Calculated properties

CdMgSn4Y6 (space group P4/mmm, No. 123) by MS-PBEl (remark: doubtful: it includes the strain energy of another functional's geometry) => enthalpy of formation -0.57 eV/atom
Ge2MgPdRu (space group I-4m2, No. 119) by OFR2 (remark: doubtful: it includes the strain energy of another functional's geometry) => enthalpy of formation -0.28 eV/atom
Co2NiPtTi2W2 (space group Cmmm, No. 65) by SevenNet-0 (machine-learned potential) => enthalpy of formation -0.32 eV/atom
Co3Ga2 (space group P4/mmm) by optPBE-vdW => enthalpy of formation -0.16 eV/atom